We ran PET-OMat-S+D3(BJ) (machine-learned potential) on GeHf5N8 in Pm and found that its formation energy from the elements is -1.38 eV/atom.
We ran DFT (LDA) on ScGaIn2O6 in R3 and found that its formation energy from the elements is -2.42 eV/atom.
When Nb2VSi6 in C222 is calculated with DFT-PBEsol, the formation energy from the elements is -0.62 eV/atom.
When alpha-tin(II) sulfide in Pnma is calculated with MACE-MPA-0 (machine-learned potential) (remark: doubtful: it includes the strain energy of another functional's geometry), the formation energy from the elements is -0.45 eV/atom. Experiment gives it a formation enthalpy of -105 kJ/mol.